## SrBa$_{2}$S$_{3}$ in P$\bar{3}$m1
hybrid DFT (HSE06) results
energy of formation: -2.29 eV/atom